Within DFT-LDA, a two-dimensional crystal of MoSeTe (R3m, no. 160) (2 layers) is found to have a calculated direct gap E<sub>g</sub>,dir of 0.733 eV.
A N-on-O substitution (N<sub>O</sub>) (next to 2 Si and 1 Sn) in ordered Sn<sub>0.25</sub>Si<sub>0.75</sub>O<sub>2</sub> (Cmmm, no. 65) (3.12% N) was studied in DFT-LDA, where its total magnetization of the cell equals 1 Bohr magnetons.